First-principles data

the Zr2TiN (100) surface (space group Immm) (4.9 Å film) was studied in GGA-PBEsol, where its workfunction equals 2.99 eV.

Within PET-OMAD-S (machine-learned potential), the Ga4NP2As (010) surface (space group Cm) (3.7 Å film) is found to have a surface energy σ of 0.58 J m⁻².

A bismuth atom occupying a tantalum lattice site (3-fold site) in hexagonal perovskite Ba5Ta4O15 (1 in 4) was studied in GGA-PBEsol, where its calculated largest gap near E_F equals 1.880 eV and its calculated highest occupied to lowest unoccupied eigenvalue gap equals 1.880 eV. Measurements on undoped Ba5Ta4O15 (layered perovskite type, P-3m1) find a band gap of 3.9 eV (powder).

A neutral missing tellurium atom (site 1 of 3) in Sb2SSeTe (space group P1) (30-atom cell, from the pure elements) was studied in r²SCAN (remark: doubtful: it includes the strain energy of another functional's geometry), where its defect formation enthalpy ΔH_f equals 0.79 eV.

Within GGA-PBEsol, the (110) surface of In3Se2S2 (space group C2/m) (7.4 Å film) is found to have a surface energy σ of 0.52 J m⁻².

the ordered RbCl0.8I0.2 (110) surface (space group C2/m) (13.4 Å film) was studied in HSE, where its calculated lowest direct bandgap equals 4.834 eV.

Within r²SCAN, a neutral As-on-In antisite (site 1 of 2) in InGa2N2As (space group P3m1) (48-atom cell) is found to have a highest spin moment of any atom of 0.000 μ_B.

Within PET-MAD-S 1.6+D3(BJ) (machine-learned potential), Sn3SSe5 (space group P31m) is found to have a Hill-averaged shear modulus G_H of 19.77 GPa, a Young's modulus (Voigt–Reuss–Hill average) of 50.38 GPa, an elastic tensor component C11 of 109.0 GPa, an elastic tensor component C12 of 39.74 GPa, an elastic tensor component C13 of 14.59 GPa and an elastic tensor component C33 of 36.64 GPa.

Within GGA-PBEsol, the LaNi4Ge2 (101) surface (space group I4/mcm) (7.8 Å film) is found to have a N(E) within ~0.2 eV of E_F of 0.753 states/eV per atom.

A sheet of P2S3 (space group Pmn21) (1 layer) was studied in OFR2, where its electron affinity (EA) equals 3.39 eV.

the Cd3ZnS2Te2 (11-20) surface (space group P3m1) (8.5 Å film) was studied in N12-SX, where its calculated energy band gap equals 2.48 eV.

Within GGA-PBEsol, the VWSn (110) surface (space group I4/mmm) (8.9 Å film) is found to have a surface energy σ of 1.97 J m⁻².

Within SCAN+rVV10, the Ag4Cu3 (001) surface (space group I4/mmm) (12.6 Å film) (remark: doubtful: it includes the strain energy of another functional's geometry) is found to have a surface energy σ of 1.26 J m⁻².

Within r2SCAN+D3(BJ), a tin atom occupying a niobium lattice site in niobium monosulfide (space group P3m1) (1 in 18) is found to have a N(E) within ~0.4 eV of E_F of 0.588 states/eV per atom.

A cadmium atom occupying a chromium lattice site (8-fold site) in Cr4VTe8 (space group P-3m1) (1 in 8) was studied in GGA-PBEsol, where its N(E) within ~0.4 eV of E_F equals 0.560 states/eV per atom, its electron spin polarization in an energy window around E_F equals 60.34 %, its total magnetic moment per cell equals 23.05 μ_B and its highest spin moment of any atom equals 2.933 μ_B.

The (100) surface of Y2HfGa2 (space group P4/mbm) (14.5 Å film) was studied in GGA-PBEsol, where its N(E) within ~0.2 eV of E_F equals 1.104 states/eV per atom.

A selenium atom occupying a nitrogen lattice site in Hf3AlN (space group Cmcm) (1 in 6) was studied in HISS, where its N(E) within ~0.4 eV of E_F equals 0.341 states/eV per atom.

CoPt3CuNi3 (space group C2) was studied in GGA-PBEsol (remark: doubtful: it relaxed to a cell whose proportions differ from the given one's by over 8%), where its heat of formation equals -0.06 eV atom⁻¹.

A neutral boron interstitial in La8Si5As (space group I-4) (28-atom cell) was studied in r²SCAN, where its max. displacement of host atoms equals 0.389 Å.

Within r²SCAN, In4AsNSb2 (space group Pm) is found to have a heat of formation of -0.08 eV atom⁻¹.

A neutral palladium antisite on the platinum site (12-fold site) in Pt2PdAl (space group Fmmm) (32-atom cell, from the pure elements) was studied in r2SCAN+rVV10+SOC, where its defect formation enthalpy ΔH_f equals 0.10 eV.

the zinc aluminum selenide (101) surface (space group I-42m) (4.9 Å film) was studied in HSE, where its IP equals 6.79 eV.

Within SOGGA, wolframite-type gallium tantalate (remark: doubtful) is found to have a directional harmonic mean hole mass ⟨1/m_h*⟩⁻¹ of 2.075 m₀.

Heusler HfNi2Al (space group Fm-3m) was studied in TM, where its N(E) within ~0.2 eV of E_F equals 0.712 states/eV per atom and its Fermi-surface average of v_F equals 3.721 10⁵ m/s.

CoAg2Cu (space group P3m1) was studied in WC, where its N(E) within ~0.4 eV of E_F equals 0.610 states/eV per atom, its electron spin polarization in an energy window around E_F equals -51.36 % and its highest spin moment of any atom equals 1.761 μ_B.

Y2SnTe4 (space group C2/m) was studied in PET-MAD-S 1.6 (machine-learned potential), where its atomic volume equals 35.8 Å³ per atom.

Within GGA-PBEsol, the V5Sb4 (110) surface (space group I4/m) (20.7 Å film) is found to have a N(E) within ~0.2 eV of E_F of 0.722 states/eV per atom.

A neutral lanthanum antisite on the zinc site (4-fold site) in LaZn3Si (space group I4mm) (25-atom cell, from the pure elements) was studied in PET-OMAD-S (machine-learned potential), where its defect formation enthalpy ΔH_f equals 1.15 eV.

Within LDA, a lead atom occupying a copper lattice site in SrCuAs (space group P63/mmc) (1 in 8) (remark: doubtful: it includes the strain energy of another functional's geometry) is found to have a substitution energy E_sub of 1.69 eV.

HfSn2S4Se2 (space group C2/m) was studied in HSE06+D3(BJ), where its calculated lowest direct bandgap equals 1.494 eV.

Cu substituting for Co (next to 4 Al and 4 Co) in Co3Al (space group Fm-3m) (1 in 24) was studied in GGA-PBEsol, where its substitution energy E_sub equals 0.40 eV.

A neutral missing tellurium atom (site 2 of 7) in Ge2Sb4STe7 (space group Cm) (42-atom cell) was studied in LDA, where its calculated highest occupied to lowest unoccupied eigenvalue gap equals 0.000 eV.